First-principles data

Formula & Symmetry & System & Functional & Remark & Result \\
\hline
Y2Pt4InAl & - & (10-10) film, roughly 8 Å in thickness, outermost Pt sites occupied by Ni & PBEsol & - & mean density of states in a window of roughly ±0.2 eV centred on EF 0.661 states/eV per atom \\
Zr6ZnSb2 & P-62m & (10-10) surface, 13.2 Å film & r2SCAN+SOC & - & mean density of states in a window of roughly ±0.2 eV centred on EF 0.930 states/eV per atom \\
monoclinic La2PdNiCu & P21/m & - & SOGGA & - & mean density of states in a window of roughly ±0.2 eV centred on EF 0.719 states/eV per atom \\
cubic Ti3Ru & Fm-3m & - & r2SCAN-L & - & mean density of states in a window of roughly ±0.2 eV centred on EF 0.841 states/eV per atom; mean Fermi velocity ⟨vF⟩ 3.698 10⁵ m/s; spin polarization around the Fermi energy -1.75 %; highest spin magnetic moment among all atomic sites 1.174 Bohr magnetons \\
trigonal Ti2V4W3 & P-3m1 & - & r2SCAN & - & mean density of states in a window of roughly ±0.2 eV centred on EF 1.418 states/eV per atom \\
orthorhombic YHfNi2Al4 & Amm2 & - & HISS & - & mean density of states in a window of roughly ±0.2 eV centred on EF 0.198 states/eV per atom \\
CaInF6 & Fm-3m & - & LDA & - & mean density of states in a window of roughly ±0.2 eV centred on EF 1.604 states/eV per atom \\
NbMoS3Se & Pm & sheet, 2 layers & TM & - & mean density of states in a window of roughly ±0.2 eV centred on EF 0.558 states/eV per atom \\
tetragonal MgZr2Ti & P4/mmm & - & HISS & - & mean density of states in a window of roughly ±0.2 eV centred on EF 0.589 states/eV per atom \\
Te & Pm-3m & - & r2SCAN & - & mean density of states in a window of roughly ±0.2 eV centred on EF 0.563 states/eV per atom; mean Fermi velocity ⟨vF⟩ 15.65 10⁵ m/s \\
monoclinic HfNbNiSi2 (010) & C2/m & 5.7 Å thick & PBEsol & - & mean density of states in a window of roughly ±0.2 eV centred on EF 0.863 states/eV per atom \\
MgLaY & - & (100) film, roughly 8 Å in thickness, outermost Mg sites occupied by In & r2SCAN & - & mean density of states in a window of roughly ±0.2 eV centred on EF 1.548 states/eV per atom \\
orthorhombic BaHg2 & Imma & - & OFR2 & - & mean density of states in a window of roughly ±0.2 eV centred on EF 0.719 states/eV per atom \\
orthorhombic Pd3Se2 (100) & Cmcm & 7.1 Å thick & SOGGA & doubtful & mean density of states in a window of roughly ±0.2 eV centred on EF 0.537 states/eV per atom \\
cubic LaRhSi (001) & P213 & 9.5 Å thick & HSE12s+SOC & - & mean density of states in a window of roughly ±0.2 eV centred on EF 0.612 states/eV per atom \\
hexagonal Co5Ni (10-10) & P-62m & 14.8 Å thick & r2SCAN+rVV10 & - & mean density of states in a window of roughly ±0.2 eV centred on EF 0.786 states/eV per atom; spin polarization around the Fermi energy -65.68 %; highest spin magnetic moment among all atomic sites 2.119 Bohr magnetons \\